{"compound": "bare a-Al2O3", "system": "C atom (bonded to 2 C and O, and to O of the surface) of intact adsorbed acetylacetone (enol), coverage 0.90 × 10¹⁴ cm⁻²", "method": "r²SCAN ΔSCF on r²SCAN+rVV10 geometries", "remark": "not checked against measurements; one small patch, and a learned potential made the glass; at best metastable, as a reacted form is lower", "C 1s binding energy shift vs. gas-phase acetylacetone (reference C bonded to O and 2 C, bond lengths to non-H atoms 1.25, 1.43 and 1.50 Å) [eV]": 1.33, "initial-state part of the C 1s shift (relative to C bonded to O and 2 C in gaseous Hacac, 1.25, 1.43 and 1.50 Å from its heavy neighbours) [eV]": 2.13, "final-state (screening) part of the C 1s shift (relative to C bonded to O and 2 C in gaseous Hacac, 1.25, 1.43 and 1.50 Å from its heavy neighbours) [eV]": -0.80}
{"compound": "hydroxylated m-ZrO2(-111) at a bridging OH coverage of 4.5 nm⁻²", "system": "C atom (in C3H9NOZr; bonded to 3 H and N) of the adsorbed product of the step (O)2Zr(NEtMe)2* + H2O → (O)2Zr(NEtMe)(OH)* + HNEtMe (earlier: Zr(NEtMe)4 binds at O-H and loses NEtMe as HNEtMe, then the grafted group loses NEtMe as HNEtMe to another O-H), coverage 0.75 × 10¹⁴ cm⁻²", "method": "HSE06 ΔSCF on r²SCAN+rVV10 geometries", "remark": "not checked against measurements; the product may have lower forms", "C 1s chemical shift relative to C bonded to 3 H and N in gaseous tetrakis(ethylmethylamido)zirconium, averaged over 4 such atoms [eV]": -0.50}
{"compound": "α-cristobalite SiO2 (101) with silanol number α_OH = 4.9 nm⁻² (single silanols)", "system": "C atom (in C10H11HfO; bonded to H, 2 C and Hf; one of 10 alike) of the adsorbed product of the step O-Hf(C5H5)2Cl* + H2O → O-Hf(C5H5)2(OH)* + HCl (earlier: HfCp2Cl2 binds at O-H and loses Cl as HCl), coverage 0.61 × 10¹⁴ cm⁻²", "method": "PBEsol ΔSCF on r²SCAN+rVV10 geometries", "remark": "not checked against measurements; the product may have lower forms", "core-level C 1s binding-energy shift (relative to C bonded to H, 2 C and Hf in gaseous HfCp2Cl2) [eV]": -0.23}
{"compound": "SiO2 on (11-20)-oriented SiC (4H polytype)", "system": "C atom (bonded to 4 Si at 1.85 to 1.94 Å; 2.9 Å from the defect's centre; 0.7 Å into the 4H-SiC from the interface) at an O vacancy (charge 0; 2.2 Å into the amorphous SiO2 from the interface) in a stack", "method": "PBEsol ΔSCF on HSE06 geometries", "remark": "atoms' shifts narrowly missed their lab check; one small model of the interface", "C 1s XPS chemical shift from the mean binding energy in the defect-free 4H-SiC interior [eV]": 0.14, "initial-state contribution to the C 1s core-level shift relative to the mean line position inside defect-free 4H-SiC [eV]": -0.02, "C 1s binding energy shift due to final-state effects, relative to the average inside the 4H-SiC with the defect absent [eV]": 0.16}
{"compound": "bare Si(100) p(2×2) surface with tilted dimers", "system": "C atom (bonded to H, 2 C and Pt; one of 2 alike) of intact adsorbed Pt(MeCp)Me3, coverage 0.85 × 10¹⁴ cm⁻²", "method": "PBEsol ΔSCF on r²SCAN+rVV10 geometries", "remark": "not checked against measurements; partly dissociated, with a bond stretched by over 18%; at best metastable, as a reacted form is lower", "core-level C 1s binding-energy shift (relative to C bonded to H, 2 C and Pt in gaseous Pt(MeCp)Me3, a mean over 2 such atoms) [eV]": -0.53}
{"compound": "bare (010)-oriented β-Ga2O3 surface", "system": "C atom (bonded to 3 F and C; C-F 1.33 to 1.35 Å, C-C 1.55 Å) of intact adsorbed hexafluoroacetylacetone (enol), coverage 0.73 × 10¹⁴ cm⁻²", "method": "HSE06 ΔSCF on r²SCAN+rVV10 geometries", "remark": "not checked against measurements; the surface is metastable, as it has a lower form; at best metastable, as a reacted form is lower; a bond of the surface opens", "C 1s BE shift relative to the C site in gaseous H(hfac) with bonds to 3 F and C and heavy-atom neighbors at 1.32, 1.34, 1.35 and 1.54 Å [eV]": -1.01}
{"compound": "Ru(0001), with a full layer of H in fcc hollows", "system": "C atom (in a molecule with no bond to the surface; bonded to 3 H and O; 3.7 Å above the adsorbate-free surface's top heavy atom; one of 3 alike) of intact adsorbed Hf(OMe)4, coverage 0.99 per nm²", "method": "PBEsol ΔSCF on r²SCAN+rVV10 geometries", "remark": "not checked against measurements; the hole is probably overscreened in this small cell", "core-level C 1s binding-energy shift (relative to C bonded to 3 H and O in gaseous Hf(OMe)4, after adding the adsorbate-free surface's work function) [eV]": -1.03}
{"compound": "clean anatase-TiO2(101) slab", "system": "C atom (bonded to H and 2 C; one of 6 alike) of intact adsorbed MgCp2, coverage 0.86 × 10¹⁴ cm⁻²", "method": "HSE06 ΔSCF on r²SCAN+rVV10 geometries", "remark": "not checked against measurements; partly dissociated, with a bond stretched by over 18%", "ΔBE(C 1s) vs. C bonded to H, 2 C and Mg in MgCp2(g) [eV]": -1.18}
{"compound": "amorphous HfO2 with a surface fluorine density of 6.7 nm⁻²", "system": "C atom (bonded to 3 H and N; one of 6 alike) of intact adsorbed HfCp(NMe2)3, coverage 0.84 × 10¹⁴ cm⁻²", "method": "PBEsol ΔSCF on r²SCAN+rVV10 geometries", "remark": "not checked against measurements; one small patch, and a learned potential made the glass; the surface is metastable, as it has a lower form", "C 1s core-level shift relative to C bonded to 3 H and one N in gas-phase CpHf(NMe2)3 [eV]": 0.29}
{"compound": "bare Rh(111) slab", "system": "C atom (bonded to 2 H, N and C) of intact adsorbed HNEtMe, coverage 1.01 × 10¹⁴ cm⁻²", "method": "r²SCAN ΔSCF on r²SCAN+rVV10 geometries", "remark": "not checked against measurements", "core-level C 1s binding-energy shift (relative to C bonded to 2 H, N and C in gaseous HNEtMe, after adding the adsorbate-free surface's work function) [eV]": -0.46, "initial-state part of the C 1s shift (relative to C bonded to 2 H, N and C in gaseous HNEtMe, after adding the adsorbate-free surface's work function) [eV]": 1.89, "final-state (screening) part of the C 1s shift (relative to C bonded to 2 H, N and C in gaseous HNEtMe, after adding the adsorbate-free surface's work function) [eV]": -2.35}
{"compound": "bare (10-10)-oriented β-Si3N4 surface", "system": "C atom (bonded to H and 2 C; one of 5 alike) of intact adsorbed aniline, coverage 0.76 × 10¹⁴ cm⁻²", "method": "r²SCAN ΔSCF on r²SCAN+rVV10 geometries", "remark": "not checked against measurements; at best metastable, as a reacted form is lower; a bond of the surface opens; less sure, as electrons probably drifted into a level that the hole pulls down", "C 1s binding energy shift referenced to the C bonded to H and 2 C in gas-phase C6H5NH2, average of 5 such atoms [eV]": 1.54, "final-state (screening) part of the C 1s shift (relative to C bonded to H and 2 C in gaseous aniline, a mean over 5 such atoms) [eV]": -1.23}
{"compound": "bare W(110) slab", "system": "C atom (bonded to H, 2 C and Hf, and to W of the surface) of intact adsorbed HfCp(NMe2)3, coverage 0.88 × 10¹⁴ cm⁻²", "method": "PBEsol ΔSCF on r²SCAN+rVV10 geometries", "remark": "not checked against measurements; partly dissociated, with a bond stretched by over 18%", "core-level C 1s binding-energy shift (relative to C bonded to H, 2 C and Hf in gaseous HfCp(NMe2)3, after adding the adsorbate-free surface's work function) [eV]": -0.95}